First-principles data

With HSE06, we obtain for CaMg2Ag2 (I4/mmm) (under biaxial strain of -1% in the (100) plane) a lowest zone-centre optic mode frequency (negative when imaginary) of 77.32 cm-1. With vdW-DF-cx, we obtain for AlB2-type TaB2 (under biaxial strain of +2.4% in the (10-10) plane) a lowest zone-centre optic mode frequency (negative when imaginary) of 341.8 cm-1. With HISS, we obtain for A15 V3As (Pm-3n) a calculated band gap of 0.00 eV. Experimentally, it has a band gap of 0 eV (A15, a metal, no gap). Calculations on ScAl2Si2 (P-3m1) with HSE06 yield an atomic volume of 18.4 Å3/atom.